ScRhNiSn [F-43m] by r²SCAN -> average volume per atom 15.9 Å^3/atom
iodine azide [Cmc21], pressurized to 4 GPa by TASK -> computed minimum direct band gap 2.023 eV
K3Rb3H4F2 [C2] by vdW-DF2 -> harmonic mean of the directional hole effective masses 1.592 m0
Fe3Sn4 [C2/m] by PET-OMat-S (machine-learned potential) -> average volume per atom 18.8 Å^3/atom
Cu2SnSb [P-6m2], in the unit cell of Ni2SnSb by AM05 -> computed band gap 0.00 eV
La2Ni4ZnGa3 [P-4m2] by PBEsol -> enthalpy of formation -0.51 eV/atom
TaW3SSe7 [P3m1], -1% uniaxial strain parallel to [11-20] by r2SCAN+D3(BJ) -> length of lattice vector a 3.318 Å, lattice parameter c 25.88 Å, crystal density 8.920 g/cc, mean nearest-neighbor separation 2.520 Å, shortest Ta nearest-neighbour distance 2.559 Å, d_max from Ta to its first coordination shell 2.568 Å
SrPd2AsP3 [Imm2], +1.6% biaxial strain in the (010) plane, other dimensions held by LDA -> DOS within ~0.2 eV of E_F 0.218 states/eV per atom, strain-induced change in total energy 7.056 meV/atom, ⟨σ_∥⟩ (tension positive) 3.419 GPa
K6AsBi [P-6m2] by SCAN+rVV10 -> average volume per atom 40.3 Å^3/atom
C8H6Se2 [P21/c], pressurized to 1 GPa by HSE06+D3 (remark: doubtful: two programs disagree under rVV10) -> length of lattice vector a 9.279 Å, cell parameter along the b axis 5.670 Å, lattice parameter c 7.681 Å
MgY2O4 [Cmce] by LAK -> electron effective mass 1.10 m0
Cu2SnC2 [Imm2] by r2SCAN+rVV10 -> DOS within ~0.2 eV of E_F 0.319 states/eV per atom
V3Sb [Cmcm] by r²SCAN -> compression modulus 151 GPa
BaAuAg [C2/m], -2.25% uniaxial strain parallel to [100] by r²SCAN -> computed band gap 0.00 eV
MgZn7Se8 [I-42m] by HSE06 -> computed band gap 2.55 eV
Cs2NiF4 [I4/mmm] by HSE06 -> compression modulus 30 GPa